| formula | symmetry | case | theory | remark | CBM effective mass [m_0] | experiment |
|---|---|---|---|---|---|---|
| CsSrCaO6I | R3 | - | r2SCAN meta-GGA | - | 0.66 | - |
| HfWO5 | Pm | biaxial ε∥ = -1%, (001) plane | DFT (PBEsol) | doubtful | 0.99 | - |
| K6ZnCdH10 | I-42m | -1% biaxial strain in the (001) plane | DFT (PBEsol) | - | 0.58 | - |
| CaBi2O6 | P-31m | - | r2SCAN meta-GGA | - | 0.37 | - |
| AgYF4 | P4/mmm | lattice parameters set to AgSbF4 values | vdW-DF-C09 | - | 0.54 | - |
| dry ice (carbon dioxide) | - | - | DFT-LDA | doubtful: the pseudopotential, basis or grid may have caused an error | 5.35 | - |
| MgBeSi2As4 | I-4 | biaxial ε∥ = -2%, (001) plane | LAK | - | 0.35 | - |
| SiO2 (silica) | P6322 | under uniaxial strain of -2.4% in the [11-20] direction | r2SCAN meta-GGA | - | 0.56 | SiO2 (amorphous): electron mass 0.5 m_e (film, tunnelling effective mass, thermally grown thin oxide, Fowler-Nordheim tunnelling) |
| In2AlGa2P4As | Cm | +2.4% uniaxial strain along [100] | r2SCAN meta-GGA | - | 0.11 | - |
| In2AlPAs2 | Pm | - | DFT (PBEsol) | - | 0.04 | - |
| Ge6SnSi3C6 | Pm | biaxial ε∥ = +2%, (001) plane | rSCAN | - | 0.29 | - |
| Sn3As4 | P-43m | - | r2SCAN meta-GGA | - | 0.14 | - |